First-principles data

crystal; space group; case; theory; remark; result
Hf-Au-Al compound HfAuAl; #216; -0.5% (001) biaxial strain; GGA-PBEsol; -; "ΔE vs. the undeformed cell 0.684 meV per atom; average in-plane stress (tensile positive) -1.007 GPa"
TiMoSe4; P-6m2; -; GFN1-xTB (tight binding); doubtful: it relaxed to a cell whose proportions differ from the given one's by over 8%; atomic volume 20 Å³/atom
Ag-Ir-Zn compound AgIrZn2; #119; -; r²SCAN; -; "resistivity–mean free path product in the basal plane 12.40 10⁻¹⁶ Ω m²; product of resistivity and electron mean free path along the c direction 7.913 10⁻¹⁶ Ω m²"
copper yttrium telluride CuYTe2; #160; -; HSE06+D3(BJ); -; atomic volume 31 Å³/atom
Ta-V-W-Mo compound Ta2V2WMo; #99; -; PBEsol+SOC; -; N(E) within ~0.2 eV of E_F 1.061 states/eV per atom
AuAs3O8; #12; -; GGA-PBEsol; doubtful: two programs disagree under PBEsol; atomic volume 15 Å³/atom
francium cesium potassium bromide FrCs2K3Br6; #12; -; r²SCAN+rVV10; -; formation energy -2.1 eV/atom
AlB2N3; #36; pressurized to 4 GPa; GW (G₀W₀@r²SCAN); -; theoretical E_g 6.2 eV
GaAl4As4Sb; #119; -; PET-MAD-S 1.6 (machine-learned potential); without LO-TO splitting; ω_max(Γ) 382 cm⁻¹
Sn3Ge8Si; #156; -; PET-MAD-S 1.6 (machine-learned potential); -; lowest q = 0 optical phonon frequency ν_opt (minus sign if imaginary) 32.03 cm⁻¹
SiBr2Cl; #12; pressurized to 0.5 GPa; LDA; without LO-TO splitting; ω_max(Γ) 592 cm⁻¹
GeSi4C5; #44; -; GGA-PBEsol; doubtful; "average ε_∞ 7.270; Tr(κ_L)/3 at 300 K 168.6 W/(m K); mean phonon thermal conductivity κ_ph at 300 K, excluding phonon-isotope scattering 209.1 W/(m K); mean long-wavelength refractive index 2.696"
W2GeSi3; #99; -; LDA; -; atomic volume 14 Å³/atom
B5N2P2As; I-4m2; at 5 GPa; GGA-PBEsol; -; atomic volume 9 Å³/atom
Ga4AlP2As3; #160; -; MS2; doubtful: it includes the strain energy of another functional's geometry; formation energy -0.4 eV/atom
B3N2P; C222; at 6 GPa; HSE; -; theoretical minimum direct energy gap 2.376 eV